First-principles data

Task: estimate the PBEsol result for a (110)-oriented film of Sc3RuAg2 (ca. 9 Å thick, in the ordered crystal's own setting, outermost Ag sites occupied by Cu).
Answer: DOS within ~0.2 eV of E_F 0.856 states/eV per atom

Task: estimate the r²SCAN+rVV10 result for the (10-10) surface of IrNi2Sb6 in P-31m (11.5 Å film).
Answer: DOS within ~0.2 eV of E_F 0.511 states/eV per atom

Q: What does HSE12 give for the (10-10) surface of Mg6Pt2Ag in P-3m1 (4.0 Å film) (remark: doubtful)?
A: The DOS within ~0.2 eV of E_F is 0.337 states/eV per atom.

Q: What does r²SCAN give for Ti2CuAl in P21/m?
A: The DOS within ~0.2 eV of E_F is 0.690 states/eV per atom.

Task: estimate the r²SCAN result for Zr3SnN (100) in Cmcm, No. 63 (film 5.1 angstroms in thickness).
Answer: DOS within ~0.2 eV of E_F 0.755 states/eV per atom

Q: What does HSE06 give for Zr4AuAs (101) in P4/mcc, No. 124 (film 8.4 angstroms in thickness)?
A: The DOS within ~0.2 eV of E_F is 0.645 states/eV per atom.

Task: estimate the vdW-DF-cx result for a (010)-oriented film of Ir2Pt (~12 Å thick).
Answer: DOS within ~0.2 eV of E_F 1.103 states/eV per atom

Q: What does LDA give for USiSe (100) in I4/mmm, No. 139 (film 7.7 angstroms in thickness)?
A: The DOS within ~0.2 eV of E_F is 2.162 states/eV per atom, the spin polarization around the Fermi energy is 76.11 % and the largest on-site spin moment is 1.866 μB.

Task: estimate the PBEsol result for Ru4Co in R-3m, No. 166.
Answer: DOS within ~0.2 eV of E_F 1.232 states/eV per atom, spin polarization around the Fermi energy -3.32 %, Hill shear modulus 182.3 GPa, Young's modulus E in the Hill approximation 456.0 GPa, elastic stiffness constant C11 594.5 GPa and elastic stiffness constant C12 188.7 GPa

Task: estimate the HSE06 result for Au6AgIn3 (100) in P21/m, No. 11 (film 8.2 angstroms in thickness).
Answer: DOS within ~0.2 eV of E_F 0.232 states/eV per atom

Q: What does HSE06 give for CaLa5 (110) in P4/mmm, No. 123 (film 10.3 angstroms in thickness)?
A: The DOS within ~0.2 eV of E_F is 1.271 states/eV per atom.

Q: What does PBEsol give for YbAu2 (110) in I4/mmm, No. 139 (film 12.9 angstroms in thickness) (remark: doubtful)?
A: The DOS within ~0.2 eV of E_F is 4.597 states/eV per atom.